First-principles data

## rhombohedral CoPt2Pd [R-3m, rhombohedral]
EAM (force field) results
bulk elastic modulus: 254 GPa

## NiAuSn6 [C2/m]
MACE-MPA-0 (machine-learned potential) results
bulk elastic modulus: 55 GPa

## tetragonal VPt12Zn3 [P4/mmm, tetragonal]
PET-OMat-S (machine-learned potential) results
bulk elastic modulus: 207 GPa

## tetragonal K10PdPtAg2O4 [I4/mmm, tetragonal]
SevenNet-0 (machine-learned potential) results
bulk elastic modulus: 19 GPa

## monoclinic SrMgZnCuSi2 [C2/m, monoclinic]
PET-OMat-S (machine-learned potential) results
bulk elastic modulus: 62 GPa

## monoclinic Ti10PdPt [C2/m, monoclinic]
r2SCAN results
bulk elastic modulus: 134 GPa

## orthorhombic Mg2La4HgSn [Pmmm, orthorhombic]
PBEsol results
bulk elastic modulus: 45 GPa

## monoclinic ordered AgSbSe0.5S2.5 [Cm, monoclinic]
PET-OMat-S (machine-learned potential) results
bulk elastic modulus: 30 GPa

## CaLa2Zn [Immm]
PET-OMat-S (machine-learned potential) results
bulk elastic modulus: 27 GPa

## tetragonal Rh2ZnIn5 [P42/m, tetragonal]
PET-OMAD-S (machine-learned potential) results
bulk elastic modulus: 92 GPa

## tetragonal TiSiO4 [I41md, tetragonal]
MACE-MPA-0 (machine-learned potential) results
bulk elastic modulus: 244 GPa

## trigonal Ti2Ni3Cu [P-3m1, trigonal]
PET-OMat-S (machine-learned potential) results
bulk elastic modulus: 165 GPa

## orthorhombic YCu2Si2 [Fmmm, orthorhombic]
HSE06 results
bulk elastic modulus: 118 GPa

## orthorhombic In3P2Sb [Cmc21, orthorhombic]
PBEsol results
bulk elastic modulus: 56 GPa

## tetragonal Ca2Ru2BC [P4mm, tetragonal]
PBEsol results
bulk elastic modulus: 35 GPa

## tetragonal Ti3Se2 [I4/mmm, tetragonal]
rVV10 results
bulk elastic modulus: 58 GPa

## tetragonal Sc4TiAs5 [I4/m, tetragonal]
PBEsol results
bulk elastic modulus: 99 GPa

## monoclinic CsKMgPb [P21/m, monoclinic]
PET-MAD-S 1.6 (machine-learned potential) results
bulk elastic modulus: 11 GPa

## monoclinic Hf2NiSi2 [C2/m, monoclinic]
SevenNet-0 (machine-learned potential) results
bulk elastic modulus: 166 GPa

## rhombohedral Co2Pd2Ni [R3m, rhombohedral]
PBEsol results
bulk elastic modulus: 219 GPa

## monoclinic ordered Ba0.5Sr1.5CuAsO [Pm, monoclinic]
PBEsol results
bulk elastic modulus: 60 GPa

## SrCaNF [R3m]
PBEsol results
bulk elastic modulus: 65 GPa

## orthorhombic Mn3Pt2Ni5 [Pmmm, orthorhombic]
PBEsol results
bulk elastic modulus: 180 GPa

## monoclinic Zr6C3O2 [C2/m, monoclinic]
MACE-MPA-0 (machine-learned potential) results
bulk elastic modulus: 181 GPa

## monoclinic Ca4MnHgO6 [C2/m, monoclinic]
r2SCAN results
remark: doubtful: the cell is unstable against strain in DFT
bulk elastic modulus: 123 GPa

## tetragonal MoPt5Cu4 [P4/mmm, tetragonal]
EAM (force field) results
bulk elastic modulus: 194 GPa

## AgAu5In4Sb4 [P-1]
SevenNet-l3i5 (machine-learned potential) results
bulk elastic modulus: 57 GPa

## SrCa3Pt [Pm-3m]
HSE06 results
bulk elastic modulus: 28 GPa

## cubic Ta12SnAu3 [Fm-3, cubic]
PET-MAD-S 1.6 (machine-learned potential) results
bulk elastic modulus: 170 GPa

## hexagonal V2Fe3Si [P63/mmc, hexagonal]
MACE-MPA-0 (machine-learned potential) results
bulk elastic modulus: 192 GPa

## WMoS2Te2 [P2/m]
rVV10 results
bulk elastic modulus: 48 GPa

## orthorhombic Pt5Cu6Zn [Immm, orthorhombic]
PET-OMat-S (machine-learned potential) results
bulk elastic modulus: 176 GPa